First-principles data

| formula | symmetry | system | method | remark | result |
|---|---|---|---|---|---|
| adsorbed CH3C(CH2)OH on Ir(111) | - | - | r2SCAN+rVV10//rev-vdW-DF2 | the same calculation in rev-vdW-DF2 missed its lab check on binding energies | harmonic-oscillator adsorption free energy at 10 Pa, 200 °C -0.47 eV; harmonic-oscillator adsorption free energy at 10 Pa, 300 °C -0.18 eV; harmonic-oscillator adsorption free energy at 10 Pa, 400 °C 0.11 eV |
| isolated system of one neutral magnesium atom and one neutral argon atom | - | for the lowest state found, signed by the polarity of the argon end | scalar-relativistic r2SCAN | - | dipole at 0.125 Å internuclear separation 3.36 D; dipole at 0.15 Å internuclear separation 3.41 D; dipole at 0.2 Å internuclear separation 3.67 D; dipole at 0.25 Å internuclear separation 4.13 D; dipole at 0.3 Å internuclear separation -0.26 D; dipole at 0.35 Å internuclear separation -0.38 D |
| bare Ru(0001) surface | - | tetraisopropoxohafnium adsorbed on a full inhibitor layer of butanethiol (bound by BuSH → C4H9S* + ½ H2; 5.7 per nm²), less one molecule per cell,, supercell area of 1.57 nm² | r2SCAN+rVV10 | not checked against measurements | molecular adsorption energy, E(surface + molecule) − E(surface) − E(molecule) -1.04 eV |
| Ba-substituted polar orthorhombic ZrO2 with Ba on 3.12% of cation sites and 1.56% of the O sites vacant to compensate it | - | coherently strained (001) film, +2% biaxial, disorder represented by one Zr31BaO63 quasirandom cell, single ferroelectric domain, 1-axis long, 3-axis parallel to the fluorite-referenced polarization | r2SCAN+rVV10 | not checked against measurements | stiffness matrix element C11 235 GPa; stiffness matrix element C22 326 GPa; stiffness matrix element C33 325 GPa; stiffness matrix element C23 99 GPa; stiffness matrix element C13 66 GPa; stiffness matrix element C12 64 GPa |
| elementary step CHC(CF3)O* + * → CHC(CF2)O* + F* on Cu(111) | - | - | harmonic transition-state theory on rev-vdW-DF2 | this method missed its lab check on barriers | lg(k_fwd/s⁻¹) at 200 °C 2.9; lg(k_fwd/s⁻¹) at 300 °C 4.6; lg(k_fwd/s⁻¹) at 400 °C 5.9; log10 of the reverse rate constant in s⁻¹ at 300 °C, per site at unit coverages 10.9 |
| Rh(C2H5)(PF3)2 adsorbed on RhAl(110) exposing both Al and Rh atoms | - | - | r2SCAN+rVV10//rev-vdW-DF2 | the same calculation in rev-vdW-DF2 missed its lab check | energy of formation from Rh(s), CH4(g), HF(g), PH3(g) and H2(g) -4.23 eV |
| gas-phase reaction Ta(CH3)3Cl2 → Ta(CH3)2Cl2 + CH3 | - | - | a collision-limit estimate on PBE0-D3(BJ) with Lindemann falloff | not checked against measurements | log₁₀ k_ub (s⁻¹), upper bound at T = 300 °C and p(N2) = 100 Pa -3.2 |
| pyrrole adsorbed on bare RuO2(110) | - | adsorbed without dissociation, 0.85/nm² | rev-vdW-DF2 | the same calculation in r2SCAN+rVV10 missed its lab check | E_ads (negative for stable adsorption) -1.73 eV |
| TiCl4 on hydroxylated α-Al2O3(0001) (5.1 terminal OH, 5.1 bridging OH per nm²) | - | adsorbed without dissociation, 0.73/nm² | r2SCAN+rVV10 | not checked against measurements | E_ads (negative for stable adsorption) -1.09 eV |
| InP(110) (clean surface) | - | C atom (bonded to 2 H, O and C) of intact adsorbed EtOH, adsorbate coverage of 0.68 per nm² | HSE06 ΔSCF on r2SCAN+rVV10 geometries | not checked against measurements | core-level C 1s binding-energy shift (relative to C bonded to 2 H, O and C in gaseous EtOH) -0.55 eV |
| fcc-Cu(111)/C40-NbSi2(0001) interface | - | layers listed bottom to top, 4:1 commensurate supercell, up to 2.7% strain, close-packed directions misaligned by 28° between successive crystals | r2SCAN | an idealized interface | σ_Bader(Cu, bottom) -1.9 e/nm²; Bader-partitioned net charge per unit area of the upper NbSi2 1.9 e/nm² |
| buckled-dimer p(2×2) phase of the pristine Si(100) surface | - | etch step SOCl2(g) → Cl (on 1 Si) + SOCl (on 1 Si) (SOCl2 breaking its S-Cl bond), in-plane cell area of 1.18 nm² | r2SCAN+rVV10 | not checked against measurements | pre-reaction adsorption energy (negative = favorable) -1.35 eV; energy of the product state with respect to the non-interacting reactants -2.99 eV; reaction energy from separated reactants to product at the most favorable site found -3.33 eV |
| bare a-InGaZnO4 surface | - | O atom (bonded to C and Si, and to Ga of the surface) of intact adsorbed Si(OEt)4, adsorbate coverage of 0.86 per nm² | r2SCAN ΔSCF on r2SCAN+rVV10 geometries | not checked against measurements; one small patch, and a learned potential made the glass; at best metastable, as a reacted form is lower | ΔBE(O 1s) vs. O bonded to C and Si in TEOS(g) 0.02 eV; initial-state part of the O 1s shift (relative to O bonded to C and Si in gaseous Si(OEt)4) 1.61 eV; final-state (screening) part of the O 1s shift (relative to O bonded to C and Si in gaseous Si(OEt)4) -1.59 eV |
| amorphous InGaZnO_x (In/Ga/Zn molar ratio 1/3/6) | - | In atom (with a share of the trapped electrons; neighbours O at 2.09, 2.18, 2.32, 2.57 and 2.61 Å; nearest metal Zn at 2.78 Å; 1.91 Å from the defect) at an O vacancy (charge 0; the missing O was bonded to 1 In and 2 Zn; nearest metals Zn at 1.6 Å, Zn at 1.7 Å, In at 1.9 Å, Zn at 3.0 Å and Zn at 3.0 Å) | LAK ΔSCF on r2SCAN geometries | not checked against measurements; a learned potential made the glass | core-electron binding energy shift ΔCEBE of In 3d from the In mean in the defect-free film -0.09 eV |
| substitutional N on the O site in amorphous In-Ga-O (In:Ga = 1:1) | - | parent site O, CN = 3: Ga 1.81 Å, In 2.05 Å, In 2.21 Å, Fermi level: CBM, references: ½N2, ½O2 | HISS | a learned potential made the glass; not checked against measurements, and a related check on crystals missed; one site in one model | energy required to form the defect in charge state +1 6.20 eV; energy required to form the defect in charge state -1 3.90 eV |
| HfO2 + 12.5 at.% Bi (cation basis), orthorhombic Pbca, antipolar, with 3.12% of O sites empty to balance the dopant charge | - | no applied stress, one SQS realization with cell contents Hf28Bi4O62 | r2SCAN+rVV10 | - | average AIM (Bader) charge of Bi 1.97 e; average AIM (Bader) charge of Hf 2.72 e; average AIM (Bader) charge of O -1.36 e |
| pristine W(110) | - | Hf atom (in Br4Hf; bonded to 4 Br, and to 4 W of the surface) of reacted HfBr4 (split into Br2Hf (on W) and 2 × Br (on W)), adsorbate coverage of 0.88 per nm² | r2SCAN on r2SCAN+rVV10 geometries | other products may be lower | Q_Bader of Hf (ground state) 1.45 e; Hf Bader charge (core-hole state, incl. hole charge) 0.94 e; adsorbate Bader electron gain in the core-hole state (overstates charge transfer) 1.39 |
| (001) facet of SnF4 | - | reaction Sn* + F* + HI(g) → SnI* + HF(g) at a top Sn atom (originally bonded to 6 F), cell area 1.65 nm² | r2SCAN+rVV10 | not checked against measurements | reaction energy ΔE for taking up the ligand -0.63 eV |
| adsorbed H2O on β-Si3N4(0001) terminated with 6.0 Cl plus 6.0 NH per nm² | - | adsorbed without dissociation, 0.67/nm² | r2SCAN+rVV10 | not checked against measurements; at best metastable, as a reacted form is lower in r2SCAN+rVV10 | E_ads (negative for stable adsorption) -0.18 eV |
| the gas-phase reaction GaF2(OH) → GaF2 + OH | - | - | PBE0-D3(BJ) | - | d_reactant(Ga-O), leaving ligand 1.748 angstrom; overall Wiberg-Mayer bond order between the leaving ligand and the rest of the complex 0.92; inverse compliance constant of the breaking bond 425 N/m; q_Bader(LG), reactant (LG = leaving group) -0.59 e; electronic dissociation energy to frozen fragments 411 kJ/mol |
| amorphous SiO2 with 4.1 OH per nm² | - | reaction C11H19O2* + H* → Hthd at a full inhibitor layer of 2,2,6,6-tetramethyl-3,5-heptanedione (enol) (bound by Hthd + OH* → C11H19O2* + H2O; 1.4 per nm²), 1.45 nm² cell | transition-state theory on r2SCAN+rVV10 | this method missed its lab check on layers' densities and losses; one patch of a glass that a learned potential made; the reference surface relaxed to a lower form; the slab has a lower form | forward activation energy from the Arrhenius equation at 250 °C 2.47 eV; forward Arrhenius parameter lg(A/s⁻¹) at 250 °C 13.1; base-10 logarithm of the forward rate constant in s⁻¹ at 250 °C -10.6; log10(k_−1/s⁻¹) for the reverse step at 250 °C 10.7; E_a,des of the gaseous product at 250 °C (Arrhenius) 1.00 eV; log₁₀ of the Arrhenius prefactor for desorption of the gaseous reaction product, in s⁻¹, at 250 °C 17.5 |
| vacancy-compensated Ti-doped rocksalt Al0.67Sc0.33N (Ti on 12.5% and vacancies on 4.17% of all cation sites) | - | no applied stress, one SQS realization with cell contents Al24Sc16Ti6N48 | r2SCAN+rVV10 | this method missed its lab check | relative energy (wurtzite phase = 0) -2.8 meV per formula unit |
| isolated system of one neutral potassium atom and one neutral antimony atom | - | lowest-lying state found, measured from the free-atom dissociation limit | scalar-relativistic CCSD(T) | not checked against measurements | interaction potential at an internuclear distance of 1.2 Å 80.71 eV; interaction potential at an internuclear distance of 1.3 Å 55.63 eV; interaction potential at an internuclear distance of 1.4 Å 38.31 eV; interaction potential at an internuclear distance of 1.5 Å 26.48 eV; interaction potential at an internuclear distance of 1.6 Å 18.43 eV; interaction potential at an internuclear distance of 1.8 Å 9.191 eV |
| clean (100)-oriented TiN surface | - | reaction InCp → In* + C5H5* (InCp = (cyclopentadienyl)indium), supercell area of 1.16 nm² | RPBE//r2SCAN+rVV10 | r2SCAN+rVV10 missed its lab check on barriers; a lower path may exist | E_TS − E(separated reactants) 0.94 eV |
| iridium(IV) oxide | P42/mnm | Ru diffusing by the vacancy mechanism, on the Ir sublattice, in a pair with one Ir vacancy | optB86b-vdW on r2SCAN geometries | not checked against measurements; a lower path may be missing; activation energies built on it missed their lab check | migration barrier in all three dimensions 4.36 eV; maximum saddle-point energy of the dopant-moving jumps, with the lowest dopant–vacancy pair as zero 4.09 eV |
| O at the coincidence interface of Al(111) with Ti-terminated TiN(111) | - | one solute atom per 0.90 nm², matched at 13:12 surface cells, rotated by 16.1°, TiN strained by -1.7% and -1.7% | r2SCAN | not checked against measurements; an idealized interface, with no sites tried inside the TiN; the fracture surfaces are metastable; the conductor would break within itself first | free surface segregation energy, bulk Al interstitial site → Al fracture surface (negative when surface-bound) -1.00 eV |
| amorphous Si4O5N2 | - | one Kr atom | transition-state theory on rev-vdW-DF2 on r2SCAN+rVV10 geometries | not checked against measurements; a learned potential made the glass; uncertain by an order of magnitude or more; a real film may be far more permeable | log10 of the permeation coefficient in mol/(m·s·Pa) (low-pressure limit, 25 °C, median of 5 cells) -64.4; log10 of the permeation coefficient in mol/(m·s·Pa) (low-pressure limit, 200 °C, median of 5 cells) -45.8; log10 of the permeation coefficient in mol/(m·s·Pa) (low-pressure limit, 400 °C, median of 5 cells) -36.4; log10 of the permeation coefficient in mol/(m·s·Pa) (low-pressure limit, 900 °C, median of 5 cells) -26.9 |
| model structure 3 for the SiO2-on-Si(001) system | - | Si atom (bonded to 4 Si at 2.35 to 2.39 Å; 2.3 Å from the defect's centre; 3.3 Å into the Si from the interface) at a Si vacancy (charge -1; spin moment 1 μB; 4.8 Å into the Si from the interface) in a stack | r2SCAN ΔSCF on HSE06 geometries | atoms' shifts narrowly missed their lab check; one small model of the interface; the mean of any spin-split line; atoms move off their sites; the frozen core made Si's shifts 12% too large in test molecules | ΔBE (Si 2p, same atom, with defect minus without) -0.47 eV |
| the aqueous conversion of [Co(C4H5O6)(H2O)4]⁺ (octahedral, quartet, ligand bound by 1 alcohol OH and 1 carboxyl O, protonated at alcohol O, carboxyl O and coordinated alcohol O) to [Co(C4H5O6)(H2O)5]⁺ (octahedral, quartet, ligand bound by 1 carboxyl O, protonated at alcohol O ×2 and carboxyl O) | - | balanced by liquid water; ligand, in any protonation state: L-tartrate | r2SCAN-D4/SMD//B3LYP-D4 with no outer waters | not checked against measurements | standard ΔG at 25 °C 6.6 kJ/mol |
| amorphous In-Ga-Zn oxide (In:Ga:Zn = 3:1:2) | - | O atom (of a hydroxyl; neighbours Ga at 1.91 Å (which has 4 O), Zn at 1.92 Å (4 O); H at 0.988 Å; 0.99 Å from the defect) at interstitial H (charge +1; as a hydroxyl; nearest metals Zn at 2.2 Å, Ga at 2.5 Å, Ga at 2.8 Å, Zn at 2.8 Å and In at 3.0 Å), 1 eV broadening, energy scale calibrated to ZnO's measured peak | r2SCAN with a full core hole | such values missed their lab check; a learned potential made the glass | O K-edge absorption onset at a cross section of 0.25 Mb 533.59 eV; E_centroid (O K-edge XAS, 528–548 eV) 539.46 eV; O K-edge NEXAFS peak energy (sole peak) 538.3 eV |
| t-phase HfO2 (space group P42/nmc) with 12.5 cation% La and 6.25 cation% W | - | no applied stress, one SQS realization with cell contents Hf26La4W2O64 | r2SCAN+rVV10 | not checked against measurements; the tetragonal cell is distorted, and is tetragonal only on average | ε_∞ (mean) 4.76 |
| TiO2 in the rutile structure with Y on 2 of the Ti sites and 1 O site left vacant in 8 formula units | - | lowest-energy ordering sampled, (001) thin film, biaxial misfit strain of -2%, Imm2 structure | r2SCAN+rVV10 | not checked against measurements | effective CN of Y atoms 6; largest deviation of Y from its ideal lattice site 0.12 angstrom; largest deviation of O from its ideal lattice site 0.27 angstrom |